1. Cd2ZnTe3 (Cc): r2SCAN, on the structure from HSEsol electronic contribution to the dielectric constant (r2SCAN) 7.61